Relaxed structures from a DFT study of these cases:
- N on Si's site with added H near the interface of SiO2 on Si(001) (model 2)
- N on Si's site near the interface of SiO2 on Si(001) (model 2)

They can include metastable forms and reference structures, such as a clean host or a free molecule. Learned potentials proposed many of the starting structures, and made any amorphous part.

A periodic cell (H6NO84Si166, charge -1), relaxed in r2SCAN:
257
Lattice="12.1738 0 0 0 12.1738 0 0.0833 -0.0539 29.9199" pbc="T T T"
H 12.101 8.207 0.062
Si 9.027 6.918 0.154
Si 4.106 5.256 0.648
Si 7.006 10.731 0.572
O 7.828 7.903 0.659
Si 0.913 0.401 0.844
O 8.598 5.541 0.895
H 3.518 1.227 1.146
Si 10.041 2.989 1.099
O 3.918 6.811 1.055
Si 11.131 7.738 1.066
O 2.036 11.418 1.146
Si 4.906 1.754 1.224
Si 0.003 4.069 1.229
Si 10.889 11.627 1.27
Si 7.312 8.813 1.948
O 2.997 9.096 1.883
Si 6.139 0.048 2.231
Si 8.726 4.586 2.226
Si 1.127 2.324 2.318
Si 4.741 3.762 2.357
Si 12.043 6.06 2.448
Si 3.552 7.645 2.413
Si 9.913 1.135 2.499
Si 10.978 9.63 2.465
Si 2.51 10.555 2.457
Si 6.738 4.265 3.539
Si 5.588 7.988 3.527
Si 9.026 9.166 3.633
Si 4.349 11.485 3.63
Si 7.926 0.645 3.656
Si 2.965 3 3.681
Si 1.796 6.664 3.688
Si 10.27 5.452 3.818
Si 0.631 10.202 3.825
Si 11.642 1.798 3.892
Si 6.135 6.112 4.913
Si 3.685 1.156 4.985
Si 7.312 2.468 5.002
Si 2.396 4.832 5.05
Si 4.946 9.705 5.038
Si 8.495 10.973 5.035
Si 9.646 7.335 5.06
Si 0.056 12.088 5.138
Si 10.97 3.648 5.163
Si 1.233 8.413 5.168
Si 4.296 5.462 6.321
Si 1.907 0.543 6.428
Si 5.497 1.81 6.367
Si 9.118 3.021 6.44
Si 7.867 6.685 6.424
Si 11.518 7.871 6.443
Si 3.109 9.075 6.422
Si 6.716 10.336 6.433
Si 10.347 11.521 6.418
Si 0.625 4.254 6.486
Si 4.895 3.641 7.731
Si 6.106 -0.01 7.763
Si 9.755 1.179 7.776
Si 1.271 2.384 7.774
Si 8.511 4.856 7.786
Si 12.16 6.068 7.826
Si 3.698 7.253 7.766
Si 7.302 8.507 7.803
Si 10.964 9.713 7.799
Si 2.492 10.902 7.802
Si 7.938 0.564 9.128
Si 11.614 1.76 9.125
Si 3.087 3.012 9.132
Si 6.698 4.233 9.148
Si 1.851 6.685 9.135
Si 10.341 5.438 9.168
Si 5.485 7.886 9.166
Si 9.149 9.096 9.151
Si 0.634 10.317 9.159
Si 4.308 11.537 9.153
Si 3.675 1.173 10.515
Si 7.302 2.37 10.48
Si 10.994 3.58 10.47
Si 2.484 4.854 10.476
Si 6.123 6.073 10.524
Si 9.78 7.291 10.518
Si 1.252 8.497 10.53
Si 4.888 9.718 10.533
Si 8.551 10.925 10.508
Si 12.198 12.133 10.554
Si 9.161 2.933 11.793
Si 0.655 4.226 11.806
Si 1.874 0.536 11.92
Si 5.494 1.766 11.88
Si 4.295 5.461 11.876
Si 7.962 6.72 11.871
Si 11.601 7.884 11.907
Si 3.064 9.113 11.908
Si 6.734 10.333 11.865
Si 10.354 11.508 11.921
Si 8.641 4.812 13.056
Si 1.288 2.433 13.178
Si 4.937 3.623 13.212
Si 0.11 6.035 13.205
Si 9.659 1.151 13.271
Si 3.742 7.304 13.251
Si 7.4 8.58 13.262
Si 11 9.697 13.323
Si 6.03 12.089 13.263
Si 2.413 10.864 13.362
Si 11.604 1.758 14.448
Si 6.853 4.294 14.424
Si 10.42 5.367 14.466
Si 3.115 3.017 14.577
Si 1.925 6.662 14.588
Si 5.589 7.962 14.597
Si 7.754 0.575 14.69
Si 9.19 9.169 14.734
Si 4.275 11.376 14.713
Si 0.59 10.239 14.803
Si 11.033 3.527 15.834
Si 6.625 6.208 15.758
Si 9.627 7.1 15.837
Si 3.495 1.071 15.853
Si 7.279 2.589 15.931
Si 2.71 4.908 15.942
Si 12.042 0.035 15.963
Si 1.196 8.309 16.146
Si 4.851 9.55 16.198
Si 8.437 10.998 16.166
O 8.113 6.624 16.358
O 5.966 2.828 16.923
Si 0.757 4.276 16.997
O 5.678 5.878 17.007
Si 10.036 0.269 17.208
Si 9.3 2.567 17.153
Si 1.685 0.629 17.284
Si 11.579 7.085 17.27
Si 3.239 8.209 17.452
Si 4.705 2.011 17.563
O 0.088 5.646 17.626
Si 6.688 10.163 17.601
Si 4.17 5.946 17.665
H 2.139 11.612 18.061
O 3.524 2.869 18.333
Si 1.865 2.738 18.409
O 5.42 1.058 18.648
O 8.963 3.222 18.63
O 10.704 10.001 18.654
O 11.16 7.483 18.785
O 3.01 8.655 19.028
Si 5.895 11.77 19.126
Si 10.686 11.522 19.229
N 4.267 5.556 19.253
Si 7.214 8.693 19.501
Si 10.389 8.672 19.518
O 6.351 7.341 19.59
O 8.815 8.368 19.595
O 4.582 11.102 19.81
O 12.16 11.895 19.824
O 1.327 3.004 19.936
Si 9.247 3.154 20.219
O 7.038 12.046 20.239
Si 5.205 6.385 20.329
O 10.86 3.218 20.359
O 9.623 11.528 20.465
Si 2.964 8.33 20.625
H 6.888 9.513 20.69
O 2.406 0.077 20.878
O 8.745 1.772 20.863
O 11.12 8.882 20.942
Si 8.379 0.219 21.048
Si 0.134 2.958 21.03
O 8.439 4.318 21.001
O 1.478 7.787 21.002
Si 3.636 11.199 21.108
Si 0.809 0.073 21.184
O 4.199 7.427 21.151
O 3.032 9.748 21.412
O 6.11 5.55 21.475
O 0.255 1.496 21.715
Si 12.227 7.996 21.727
O 11.57 6.527 21.841
Si 7.261 4.606 22.1
O 0.278 4.041 22.205
O 0.566 11.178 22.345
O 4.576 11.624 22.347
H 8.186 12.089 22.465
O 6.618 3.188 22.619
Si 11.914 5.382 22.908
O 0.173 8.746 23.171
O 8.015 5.187 23.453
Si 12.179 10.306 23.56
O 4.863 1.568 23.776
O 10.625 5.204 23.839
O 0.939 5.936 23.823
O 10.635 10.753 23.794
Si 4.552 -0.004 23.853
Si 6.061 2.603 24.021
Si 9.223 4.782 24.471
O 3.083 11.911 24.474
O 9.365 3.175 24.667
O 8.143 10.611 24.811
O 5.652 11.458 24.788
O 7.204 1.816 24.881
O 5.457 3.817 24.892
O 3.13 5.199 24.925
O 5.47 6.412 24.912
O 0.868 10.585 24.917
O 6.199 8.915 24.99
Si 9.66 11.098 25.032
O 9.575 0.541 25.223
Si 1.563 5.439 25.202
Si 8.728 1.911 25.431
Si 4.651 5.103 25.39
Si 6.672 10.396 25.418
Si 2.306 10.999 25.541
O 0.873 4.015 25.621
O 9.052 5.501 25.93
Si 5.92 7.615 25.884
O 3.187 9.702 25.946
O 10.262 10.203 26.238
O 1.307 6.63 26.275
O 2.852 2.491 26.447
Si 1.325 2.932 26.746
O 7.251 7.242 26.723
O 0.391 1.582 26.848
O 2.106 11.792 26.936
O 8.746 2.237 27.017
O 4.652 5.094 27.015
O 4.74 7.889 26.957
H 3.559 2.57 27.096
O 6.67 10.491 27.055
Si 8.181 6.012 27.198
Si 3.647 9.002 27.341
O 11.971 8.511 27.508
Si 1.046 7.442 27.647
Si 11.083 9.887 27.579
Si 0.843 0.257 27.702
O 7.231 4.775 27.671
O 11.956 11.225 27.877
O 5.365 2.877 28.041
O 2.357 8.32 28.04
O 1.175 3.7 28.144
Si 5.695 4.475 28.067
O 5.483 0.269 28.288
O 4.378 10.05 28.352
Si 5.804 10.842 28.404
O 9.234 0.153 28.51
Si 8.842 1.727 28.53
O 9.066 6.55 28.462
O 0.841 6.273 28.773
O 9.96 9.786 28.77
Si 5.827 1.668 29.033
O 1.219 0.765 29.198
O 7.418 1.849 29.281
Si 1.276 4.784 29.315
O 9.852 2.637 29.406
O 5.432 5.112 29.523
Si 9.357 11.095 29.597
O 2.836 4.759 29.796

A periodic cell (H6NO84Si166, charge +1), relaxed in r2SCAN:
257
Lattice="12.1738 0 0 0 12.1738 0 0.0833 -0.0539 29.9199" pbc="T T T"
Si 9.033 6.928 0.144
H 12.121 8.223 0.065
Si 4.117 5.272 0.642
Si 7.011 10.739 0.563
O 7.837 7.912 0.66
Si 0.92 0.41 0.838
O 8.611 5.555 0.899
Si 10.047 2.997 1.092
O 3.949 6.827 1.059
Si 11.139 7.749 1.054
H 3.526 1.235 1.159
Si 4.914 1.764 1.218
Si 0.007 4.077 1.217
O 2.045 11.434 1.151
Si 10.896 11.636 1.266
Si 7.321 8.825 1.94
O 3.009 9.108 1.887
Si 6.15 0.058 2.222
Si 8.734 4.595 2.221
Si 1.134 2.338 2.311
Si 4.75 3.774 2.349
Si 12.05 6.071 2.438
Si 3.567 7.657 2.409
Si 9.922 1.144 2.496
Si 10.988 9.639 2.459
Si 2.522 10.567 2.453
Si 6.744 4.273 3.532
Si 5.601 8 3.526
Si 7.935 0.653 3.647
Si 9.038 9.174 3.626
Si 4.364 11.496 3.624
Si 2.976 3.011 3.67
Si 1.804 6.67 3.676
Si 10.282 5.458 3.812
Si 0.641 10.21 3.818
Si 11.652 1.807 3.884
Si 6.144 6.121 4.909
Si 3.696 1.167 4.976
Si 7.322 2.477 4.994
Si 2.407 4.842 5.043
Si 4.958 9.716 5.033
Si 8.508 10.984 5.027
Si 9.659 7.345 5.055
Si 0.067 12.097 5.13
Si 10.981 3.657 5.16
Si 1.244 8.421 5.159
Si 4.307 5.469 6.313
Si 1.921 0.548 6.418
Si 5.508 1.817 6.357
Si 9.126 3.026 6.431
Si 7.879 6.687 6.416
Si 11.531 7.875 6.434
Si 3.122 9.08 6.411
Si 6.731 10.343 6.424
Si 10.361 11.527 6.406
Si 0.638 4.258 6.478
Si 4.905 3.647 7.725
Si 6.12 0.001 7.755
Si 9.769 1.185 7.771
Si 1.282 2.387 7.771
Si 8.522 4.86 7.787
Si 12.17 6.075 7.821
Si 3.71 7.26 7.761
Si 7.317 8.515 7.797
Si 10.979 9.724 7.793
Si 2.505 10.908 7.794
Si 7.955 0.565 9.12
Si 11.628 1.756 9.119
Si 3.101 3.013 9.123
Si 6.706 4.23 9.145
Si 1.862 6.686 9.124
Si 9.166 9.1 9.139
Si 0.651 10.321 9.15
Si 4.325 11.538 9.141
Si 10.354 5.437 9.162
Si 5.502 7.887 9.158
Si 3.69 1.172 10.509
Si 7.315 2.368 10.485
Si 11.005 3.578 10.473
Si 2.493 4.854 10.472
Si 6.135 6.076 10.524
Si 9.793 7.296 10.511
Si 1.262 8.5 10.527
Si 4.906 9.724 10.529
Si 8.571 10.93 10.508
Si 0.038 12.135 10.562
Si 9.181 2.918 11.794
Si 0.672 4.219 11.805
Si 1.897 0.532 11.918
Si 5.507 1.751 11.88
Si 4.304 5.456 11.868
Si 7.978 6.72 11.863
Si 11.61 7.891 11.899
Si 3.077 9.115 11.894
Si 6.754 10.336 11.859
Si 10.372 11.505 11.926
Si 8.659 4.814 13.052
Si 1.302 2.426 13.187
Si 4.953 3.618 13.207
Si 0.108 6.032 13.194
Si 3.756 7.307 13.245
Si 9.67 1.146 13.286
Si 7.427 8.585 13.261
Si 11.011 9.69 13.337
Si 6.047 12.077 13.282
Si 2.423 10.855 13.369
Si 6.876 4.268 14.405
Si 11.627 1.742 14.458
Si 10.436 5.36 14.47
Si 3.15 2.986 14.583
Si 1.923 6.679 14.565
Si 5.609 7.963 14.574
Si 7.77 0.567 14.705
Si 9.201 9.17 14.75
Si 4.281 11.353 14.717
Si 0.599 10.249 14.81
Si 6.641 6.195 15.728
Si 11.036 3.513 15.829
Si 9.626 7.088 15.842
Si 3.51 1.042 15.89
Si 7.287 2.588 15.943
Si 2.647 4.893 15.894
Si 12.047 0.031 15.993
Si 1.165 8.284 16.145
Si 4.894 9.519 16.23
Si 8.452 10.997 16.188
O 8.111 6.605 16.359
O 5.962 2.843 16.915
O 5.637 5.854 16.936
Si 0.747 4.254 17.035
Si 10.042 0.268 17.241
Si 9.307 2.569 17.167
Si 1.695 0.616 17.314
Si 11.561 7.062 17.297
Si 3.2 8.264 17.454
Si 4.733 2.001 17.588
O 0.078 5.626 17.647
Si 4.157 5.886 17.622
Si 6.713 10.163 17.633
H 2.148 11.595 18.084
O 3.549 2.871 18.347
Si 1.887 2.721 18.446
O 8.98 3.271 18.615
O 5.488 1.075 18.664
O 10.68 9.993 18.667
O 11.145 7.476 18.798
O 3.012 8.639 19.029
N 4.224 5.608 19.226
Si 5.908 11.771 19.158
Si 10.686 11.51 19.261
O 6.346 7.316 19.545
Si 7.215 8.674 19.52
Si 10.383 8.666 19.545
O 8.811 8.35 19.628
O 4.564 11.126 19.793
O 12.168 11.879 19.83
O 1.339 3.001 19.956
Si 9.253 3.163 20.21
O 10.867 3.202 20.349
Si 5.222 6.386 20.332
O 7.039 11.993 20.286
O 9.628 11.524 20.496
Si 2.957 8.335 20.642
H 6.846 9.464 20.714
O 8.722 1.768 20.791
O 2.403 0.081 20.878
Si 0.132 2.95 21.048
O 8.445 4.319 20.999
O 1.477 7.795 21.007
O 11.128 8.885 20.952
Si 8.384 0.225 21.07
O 4.199 7.418 21.124
Si 3.64 11.215 21.114
Si 0.809 0.063 21.2
O 6.103 5.518 21.438
O 3.051 9.753 21.405
O 0.247 1.485 21.72
Si 12.226 7.994 21.749
O 11.576 6.523 21.832
Si 7.264 4.591 22.102
O 0.269 4.038 22.211
O 0.575 11.158 22.348
O 4.589 11.634 22.34
H 8.21 -0.025 22.498
O 6.619 3.178 22.61
Si 11.907 5.383 22.914
O 0.174 8.741 23.187
O 8.002 5.195 23.443
Si 12.178 10.304 23.578
O 4.856 1.572 23.772
O 10.608 5.213 23.826
O 0.932 5.943 23.82
O 10.636 10.758 23.793
Si 4.554 0 23.855
Si 6.056 2.604 24.023
Si 9.212 4.79 24.469
O 3.082 11.9 24.458
O 9.351 3.182 24.654
O 8.145 10.614 24.806
O 5.656 11.464 24.785
O 7.198 1.819 24.883
O 5.457 3.83 24.874
O 3.126 5.207 24.913
O 5.467 6.421 24.907
O 0.867 10.588 24.928
O 6.195 8.922 24.986
Si 9.659 11.105 25.033
O 9.572 0.549 25.214
Si 1.563 5.45 25.202
Si 8.724 1.917 25.428
Si 4.646 5.111 25.384
Si 6.674 10.399 25.416
Si 2.31 11.004 25.545
O 0.864 4.032 25.624
O 9.046 5.511 25.922
Si 5.916 7.621 25.883
O 3.187 9.708 25.954
O 10.265 10.216 26.241
O 1.315 6.646 26.269
O 2.851 2.503 26.403
Si 1.331 2.94 26.734
O 7.249 7.252 26.721
O 0.391 1.596 26.852
O 2.114 11.812 26.931
O 8.75 2.246 27.013
O 4.649 5.096 27.008
O 4.739 7.891 26.959
H 3.556 2.541 27.058
O 6.672 10.496 27.053
Si 8.177 6.021 27.193
Si 3.647 9.003 27.346
O 11.973 8.519 27.506
Si 1.047 7.451 27.643
Si 11.091 9.897 27.577
Si 0.847 0.269 27.699
O 7.231 4.781 27.665
O 11.964 11.233 27.88
O 5.37 2.88 28.032
O 2.358 8.324 28.049
O 1.217 3.702 28.142
Si 5.696 4.478 28.056
O 5.48 0.272 28.289
O 4.38 10.05 28.358
Si 5.802 10.846 28.398
O 9.244 0.162 28.508
Si 8.845 1.734 28.524
O 9.066 6.557 28.457
O 0.833 6.277 28.764
O 9.97 9.793 28.774
Si 5.832 1.673 29.023
O 1.225 0.776 29.197
O 7.422 1.848 29.279
Si 1.284 4.795 29.303
O 9.852 2.644 29.406
O 5.434 5.113 29.515
Si 9.363 11.102 29.59
O 2.832 4.787 29.819

A periodic cell (H6NO84Si166, charge +1), relaxed in r2SCAN:
257
Lattice="12.1738 0 0 0 12.1738 0 0.0833 -0.0539 29.9199" pbc="T T T"
H 12.105 8.214 0.068
Si 9.026 6.936 0.175
Si 7.014 10.749 0.572
Si 4.106 5.276 0.655
O 7.829 7.926 0.675
Si 0.925 0.417 0.839
O 8.588 5.565 0.92
Si 10.035 3.007 1.095
O 3.933 6.83 1.07
Si 11.133 7.755 1.076
H 3.526 1.239 1.155
Si 4.914 1.767 1.227
Si 12.171 4.088 1.227
O 2.042 11.436 1.162
Si 10.897 11.648 1.273
O 2.997 9.114 1.902
Si 7.315 8.839 1.959
Si 6.144 0.064 2.238
Si 8.725 4.6 2.239
Si 1.125 2.344 2.314
Si 4.743 3.778 2.36
Si 3.556 7.663 2.424
Si 9.915 1.155 2.501
Si 12.041 6.074 2.456
Si 10.983 9.652 2.471
Si 2.513 10.574 2.471
Si 5.59 8.013 3.54
Si 6.735 4.283 3.55
Si 9.032 9.192 3.643
Si 4.353 11.507 3.643
Si 7.928 0.666 3.664
Si 2.961 3.021 3.68
Si 1.794 6.683 3.696
Si 10.27 5.469 3.83
Si 0.631 10.225 3.838
Si 11.643 1.821 3.894
Si 6.135 6.134 4.921
Si 3.68 1.181 4.993
Si 7.308 2.488 5.013
Si 8.498 10.998 5.049
Si 2.391 4.85 5.056
Si 9.647 7.358 5.068
Si 4.947 9.728 5.052
Si 0.053 12.113 5.148
Si 10.968 3.667 5.176
Si 1.232 8.434 5.177
Si 4.29 5.485 6.321
Si 1.901 0.574 6.442
Si 5.489 1.838 6.376
Si 7.866 6.711 6.432
Si 3.105 9.103 6.433
Si 6.718 10.361 6.446
Si 10.347 11.552 6.435
Si 9.111 3.044 6.454
Si 0.619 4.281 6.501
Si 11.517 7.895 6.454
Si 4.887 3.672 7.74
Si 6.1 0.017 7.768
Si 9.747 1.207 7.799
Si 1.261 2.414 7.794
Si 8.508 4.884 7.798
Si 12.152 6.097 7.845
Si 3.691 7.272 7.765
Si 7.304 8.53 7.817
Si 10.964 9.739 7.809
Si 2.487 10.933 7.814
Si 7.922 0.588 9.142
Si 3.079 3.051 9.146
Si 1.849 6.719 9.146
Si 11.601 1.805 9.153
Si 6.69 4.267 9.156
Si 10.328 5.47 9.19
Si 5.476 7.9 9.165
Si 9.153 9.122 9.166
Si 0.627 10.355 9.173
Si 4.306 11.567 9.164
Si 3.679 1.212 10.521
Si 7.3 2.407 10.484
Si 10.98 3.628 10.512
Si 2.474 4.894 10.498
Si 6.117 6.104 10.543
Si 9.774 7.322 10.549
Si 1.252 8.535 10.54
Si 4.874 9.727 10.525
Si 8.53 10.943 10.519
Si 12.177 -0.006 10.569
Si 9.136 2.974 11.823
Si 0.652 4.283 11.847
Si 1.868 0.59 11.911
Si 5.502 1.807 11.887
Si 4.291 5.487 11.899
Si 7.948 6.751 11.904
Si 11.615 7.915 11.921
Si 3.057 9.162 11.925
Si 6.714 10.298 11.864
Si 10.315 11.557 11.931
Si 8.626 4.856 13.093
Si 1.287 2.471 13.187
Si 4.936 3.652 13.242
Si 6.026 12.081 13.199
Si 9.632 1.197 13.305
Si 0.119 6.094 13.273
Si 3.734 7.349 13.266
Si 7.367 8.583 13.341
Si 10.95 9.724 13.294
Si 2.4 10.935 13.362
Si 11.601 1.813 14.445
Si 6.81 4.439 14.459
Si 10.407 5.412 14.494
Si 3.106 3.06 14.591
Si 7.747 0.426 14.661
Si 1.987 6.702 14.665
Si 5.522 7.973 14.691
Si 0.515 10.354 14.731
Si 4.257 11.524 14.691
Si 9.203 9.145 14.77
O 6.934 1.448 15.696
Si 11.103 3.599 15.821
Si 3.532 1.177 15.948
Si 6.523 6.255 15.924
Si 9.559 7.082 15.899
Si 11.992 0.102 15.976
Si 2.846 4.934 16.008
Si 1.011 8.415 16.065
Si 7.131 2.992 16.231
Si 4.89 9.735 16.164
Si 8.514 10.978 16.18
O 8.049 6.654 16.497
Si 0.825 4.337 17.056
Si 9.994 0.393 17.244
Si 9.339 2.787 17.189
N 5.73 3.406 17.22
Si 1.665 0.636 17.272
Si 5.055 5.017 17.332
Si 11.513 7.104 17.305
Si 2.92 8.988 17.293
Si 6.727 10.245 17.595
Si 4.672 2.139 17.735
O 0.146 5.727 17.65
H 2.109 11.547 17.99
Si 1.767 2.694 18.509
O 5.601 1.172 18.642
O 3.426 2.827 18.585
O 9.326 3.588 18.636
O 11.133 7.577 18.797
O 2.999 8.489 18.818
O 10.68 10.118 18.756
O 4.902 5.348 18.936
Si 5.923 11.832 19.108
Si 10.659 11.659 19.284
O 6.41 7.344 19.408
Si 7.208 8.759 19.461
O 8.799 8.474 19.64
Si 10.379 8.758 19.569
O 4.536 11.192 19.658
O 12.14 12.014 19.872
O 1.155 2.942 19.997
Si 9.246 3.182 20.197
Si 5.413 6.302 20.152
O 8.335 1.866 20.334
O 6.961 11.884 20.348
Si 2.96 8.198 20.452
O 9.604 11.743 20.523
O 10.743 2.802 20.654
O 4.086 7.067 20.736
H 6.73 9.436 20.681
O 2.412 12.088 20.85
O 1.461 7.82 20.898
Si 8.276 0.389 20.977
O 11.108 8.873 20.995
Si 3.697 11.114 21.037
O 8.549 4.34 21.078
Si 0.842 -0.003 21.24
Si 0.083 2.805 21.207
O 3.292 9.564 21.221
O 6.209 5.533 21.355
Si 0.06 7.962 21.725
O 11.633 6.47 21.785
O 0.433 1.4 21.925
Si 7.323 4.602 22.124
O 0.191 3.978 22.28
O 0.593 10.999 22.286
O 4.598 11.519 22.297
H 8.194 0.392 22.438
O 6.636 3.202 22.592
Si 11.897 5.371 22.931
O 0.2 8.656 23.189
O 7.994 5.217 23.484
Si 12.194 10.226 23.572
O 4.916 1.512 23.661
O 10.591 5.291 23.846
O 0.949 5.918 23.804
O 10.662 10.713 23.785
Si 4.581 12.12 23.798
Si 6.063 2.584 23.991
O 3.107 11.885 24.415
Si 9.218 4.806 24.502
O 9.373 3.194 24.64
O 5.678 11.425 24.74
O 5.406 3.783 24.834
O 8.163 10.603 24.788
O 7.217 1.83 24.858
O 3.13 5.222 24.918
O 5.492 6.385 24.896
O 0.901 10.554 24.894
O 6.228 8.89 24.982
Si 9.678 11.097 25.017
O 9.588 0.548 25.162
Si 1.564 5.448 25.205
Si 8.746 1.917 25.41
Si 4.65 5.087 25.379
Si 6.695 10.376 25.405
Si 2.333 11.001 25.52
O 0.867 4.027 25.621
Si 5.926 7.592 25.879
O 3.219 9.715 25.936
O 9.051 5.495 25.962
O 10.277 10.23 26.239
O 1.293 6.649 26.256
O 2.858 2.524 26.414
Si 1.331 2.944 26.745
O 7.244 7.225 26.738
O 0.397 1.596 26.854
O 4.729 7.868 26.928
O 2.12 11.822 26.892
O 8.772 2.232 26.993
O 4.671 5.077 26.997
O 6.678 10.498 27.037
H 3.553 2.53 27.081
Si 8.176 6.006 27.233
Si 3.658 8.996 27.33
O 11.968 8.519 27.501
Si 1.042 7.453 27.638
Si 11.095 9.901 27.583
Si 0.863 0.267 27.694
O 7.236 4.759 27.693
O 11.987 11.227 27.872
O 5.353 2.872 28.045
O 2.357 8.33 28.02
O 1.2 3.711 28.146
Si 5.693 4.466 28.073
O 5.476 0.264 28.285
O 4.4 10.03 28.344
Si 5.815 10.84 28.396
O 9.256 0.166 28.504
Si 8.851 1.736 28.517
O 9.062 6.557 28.485
O 0.839 6.283 28.76
O 9.972 9.804 28.773
Si 5.827 1.662 29.03
O 1.251 0.764 29.19
O 7.42 1.845 29.254
Si 1.276 4.8 29.314
O 9.842 2.657 29.403
O 5.42 5.123 29.517
Si 9.368 11.112 29.598
O 2.827 4.786 29.817
